r2SCAN gives Ag2SbAsSe4 (No. 74) a colour CIELAB (L*) of 83, a colour CIELAB (a*) of 2, a colour CIELAB (b*) of -4 and a colour CIELAB (C*) of 4. r2SCAN predicts that Ta2RhSi2 (No. 12) has a colour CIELAB (L*) of 77, a colour CIELAB (a*) of -1, a colour CIELAB (b*) of 3 and a colour CIELAB (C*) of 4.